r2SCAN+rVV10 run on Mg4IrPtSn2 intermetallic (P-6m2) finished: density of states within about 0.4 eV of the Fermi energy = 0.192 states/eV per atom
PBEsol run on magnesium silver aluminum sulfide Mg2AgAlS4 (I-42m), (1 0 0) slab, 8.5 Å film finished: electron affinity = 4.64 eV
r²SCAN run on MgHg2SSe2 (Cmc21) finished: calculated minimum direct energy gap = 0.775 eV
HSE06 run on zirconium titanium niobium nitride ZrTi2Nb2N5 (I4mm), As_N (next to 5 Ti and 1 Zr), 1 in 25 (remark: doubtful: it includes the strain energy of another functional's geometry) finished: substitution energy E_sub = 3.60 eV
HSE06+D3(BJ) run on TaMoS3Te (P2/m), Sb_Mo, 1 in 4 finished: substitution energy E_sub = 4.36 eV
r²SCAN run on Sr2CN2F2 (P-3m1), (11-20) slab, 4.0 Å film finished: specific surface energy = 0.54 J m⁻²
EAM (force field) run on MoPt5Cu4 intermetallic (P4/mmm), (1 0 1) slab, 5.4 Å film finished: specific surface energy = 2.44 J m⁻²
PET-OMAD-S+D3(BJ) (machine-learned potential) run on In4NP3 (P3m1), V_P (q = 0) (site 3 of 3), 32-atom cell, from the pure elements finished: E_form = 1.75 eV